{"compound": "Al2NP", "space_group": "P3m1", "system": "+2% biaxial strain in the (0001) plane, other dimensions held", "method": "PET-OMat-S (machine-learned potential)", "lowest optical phonon frequency at Γ (imaginary shown as negative) [1/cm]": 141.4}